First-principles data

r²SCAN+rVV10 gives the reaction PCl3(g) → PCl2* + Cl* (dissociative adsorption; PCl2 goes to the Ge adatom and Cl to the Ge rest atom) at an adatom and the nearest rest atom (bare Ge and bare Ge) on clean Ge(111) 2×2 surface with Ge adatoms (1.66 nm² simulation cell) a TS distance between the P and Ge atoms that become bonded of 2.56 Å, a TS distance between the Cl and Ge atoms that become bonded of 2.64 Å, a TS bond length of the P–Cl bond that is cleaved of 2.25 Å and a ν_i(TS), lower bound of 164 cm^-1.